DFT results

Within MS-PBEl, Ca$_{2}$Pd$_{6}$Ga (C2/m) (remark: doubtful: it includes the strain energy of another functional's geometry) is found to have a formation energy of -0.61 eV/atom.
Within SOGGA, the neutral V$_\text{Ti}$ defect in TiPbO$_{4}$ (I4$_{1}$md) (24-atom cell, from the pure elements) (remark: doubtful: it includes the strain energy of another functional's geometry) is found to have a formation energy of 15.23 eV.
Mg substituting for Ti in TiMo2Al8 (Cm) (1 in 5) was studied in r2SCAN meta-GGA, where its density of states within about 0.4 eV of the Fermi level equals 0.378 states/eV per atom.
Within HSE06 hybrid DFT, LaPd4P2 (P42/mnm) is found to have a density of states within about 0.4 eV of the Fermi level of 0.488 states/eV per atom.
The (001) surface of ScMnGe (P4/nmm) (13.4 Å film) was studied in HSE03 (remark: doubtful: it includes the strain energy of another functional's geometry), where its surface energy equals 1.12 J/m2.
As$_{4}$SO$_{3}$ (P1) was studied in HSE06+D3(BJ), where its highest zone-centre vibration of the computed cell equals 652.0 cm⁻¹.
Within r2SCAN meta-GGA, MgFeRhPt (F$\bar{4}$3m) is found to have a lattice constant a of 6.114 Å.
SiGe (P6$_{3}$mc) was studied in HSE06 hybrid DFT, where its calculated widest gap near the Fermi level equals 0.833 eV and its calculated gap between filled and empty levels equals 0.833 eV. When Si0.5Ge0.5 (alloy, amorphous) is measured, the optical gap is 1.45 eV (film, hydrogenated a-Si,Ge:H, about 50 at.% Ge, glow discharge, Tauc plot).
A (110)-oriented film of CrMnIrSi (about 8 Å thick, with V for the outermost Cr) was studied in DFT (PBEsol) (remark: doubtful), where its work function equals 4.71 eV.
Within r2SCAN meta-GGA, the (101) surface of PbSnSe$_{2}$ (P4/nmm) (8.0 Å film) is found to have an electron affinity of 3.43 eV.
Within LAK, Al$_{4}$PN$_{3}$ (Pm$\bar{3}$m) (remark: doubtful: the cell and its end members may not have kept one structure) is found to have an energy of mixing from AlN and AlP in the Fm-3m structure of 587.7 meV/atom.
Within DFT (PBEsol), the (10$\bar{1}$0) surface of thorium nitride fluoride (R$\bar{3}$m) (3.4 Å film) is found to have an ionization potential of 4.70 eV.
Within HSE06 hybrid DFT, RbCuZnS$_{2}$ (Cmme) is found to have a density of 3.853 g/cm³, a mean distance to the nearest neighbour of 2.461 Å, a lattice constant a of 6.036 Å, a lattice constant b of 13.54 Å, a lattice constant c of 5.875 Å and a mean distance from Cu to its 2 nearest neighbours of 2.162 Å. Measurements on RbCuZnS2 (tetragonal) find a density of 4.34 g/cm³ (calculated from X-ray cell).
Within r2SCAN meta-GGA, Sr$_{6}$AlInO$_{2}$ (Fm$\bar{3}$m) is found to have a transverse speed of sound in a polycrystal of 2.269 km/s and an elastic Debye temperature of 248.2 K.
Within r2SCAN meta-GGA, Ca$_{3}$Nb$_{2}$O$_{8}$ (C2/m) is found to have a formation energy of -3.17 eV/atom.
Within HSE06 hybrid DFT, LaPd$_{4}$ZnAl$_{2}$ (R$\bar{3}$m) is found to have a density of states within about 0.4 eV of the Fermi level of 0.367 states/eV per atom.
The Ta$_\text{Ti}$ defect (next to 6 Ge, 4 Si, 2 Ti and 2 W) in Ti$_{3}$WGe$_{4}$Si$_{4}$ (P2) (1 in 6) was studied in r2SCAN+SOC (remark: doubtful: it includes the strain energy of another functional's geometry), where its substitution energy equals 0.74 eV.
The P$_\text{Ni}$ defect (site 2 of 2) in T′-La438 (1 in 6) was studied in r2SCAN meta-GGA (remark: doubtful), where its substitution energy equals -0.23 eV.
Ti$_{2}$NbRu$_{3}$ (P4/mmm) was studied in DFT-LDA, where its density of states within about 0.4 eV of the Fermi level equals 0.604 states/eV per atom.
Within HSE06 hybrid DFT, Al8P5As3 (Pm) is found to have a formation energy of -0.69 eV/atom.
The (11-20) surface of Ta2AlC MAX phase (P63/mmc) (7.7 Å film) was studied in r2SCAN meta-GGA, where its density of states within about 0.2 eV of the Fermi level equals 0.589 states/eV per atom.
Within r2SCAN+SOC, the Pt$_\text{Cu}$ defect in Ca$_{3}$Cu$_{4}$Ga$_{4}$ (I$\bar{4}$3m) (1 in 16) (remark: doubtful: it includes the strain energy of another functional's geometry) is found to have a substitution energy of -1.52 eV.
AgMnO$_{2}$ (C2/m) was studied in r2SCAN meta-GGA (remark: not the ground state), where its volume equals 12.5 Å³/atom.
Within HSE06 hybrid DFT, the (10-10) surface of RbFeMo2O8 (P-3) (4.9 Å film) (remark: not the ground state) is found to have a largest spin moment on one atom of 2.623 μB.